EuCu4Al8 (I4/mmm): calculated and measured properties

Lattice constant a. Calculations give 8.876 Å with PBE+U. Measurements give 8.902 Å (ThMn12 type).

Lattice constant c. Calculations give 5.2 Å with PBE+U. In the lab it is 5.105 Å (ThMn12 type).